β-Ga2O3 in C2/m, F on O's site next to Li on Ga's site, charge +2, spin 3/2, on the Ga site with 4 O at a mean 1.84 Å and the O site with 4 Ga at a mean 2.01 Å, about Cs symmetry by DD-PBE0 on HSE06 geometries (remark: the ground state is unsure) → total spin population on the F atoms 0.00 electrons, total spin population on the Ga atoms -0.06 electrons, total spin population on the Li atoms -0.01 electrons, total spin population on the O atoms 3.06 electrons
zircon-type hafnium(IV) silicate, F_O–F_O pair, q = +1, S = 1/2, approximately C2 symmetry by PBEsol on HSE06 geometries (remark: this charge is never the stable one) → total spin population on the F atoms 0.22 electrons, total spin population on the Hf atoms 0.03 electrons, total spin population on the O atoms 0.21 electrons, total spin population on the Si atoms 0.54 electrons